{"compound": "reaction Mo(CH2CHCH2)Cp(CO)2* → Mo(CH2CHCH2)Cp(CO)* + CO* on Mo(110) precovered with 4.6 H per nm²", "system": "periodic surface cell of 1.75 square nanometres", "method": "harmonic transition-state theory on optB88-vdW//rev-vdW-DF2", "remark": "the same calculation in rev-vdW-DF2 missed its lab check on clean surfaces' barriers; a bond is so stretched that an adsorbate may be little more than its pieces; an adsorbed state may be short-lived; may be too fast, as any rise to the separated fragments isn't counted", "200 °C forward rate constant, log10(k/s⁻¹)": 8.7, "300 °C forward rate constant, log10(k/s⁻¹)": 9.3, "400 °C forward rate constant, log10(k/s⁻¹)": 9.8}
{"compound": "the reaction cyclo[C(CHC)CHCHCHCHCH]* + O* → cyclo[C(CHC)CHCCHCHCH]* + OH* on Ru(10-11)", "method": "harmonic transition-state theory on rev-vdW-DF2", "remark": "this method missed its lab check on barriers; close to its periodic image, so may depend on the cell's size", "200 °C forward rate constant per site at unit coverages, log10(k/s⁻¹)": -5.4, "300 °C forward rate constant per site at unit coverages, log10(k/s⁻¹)": -2.2, "400 °C forward rate constant per site at unit coverages, log10(k/s⁻¹)": 0.1, "log10 of the reverse rate constant in s⁻¹ at 300 °C, per site at unit coverages": 4.2}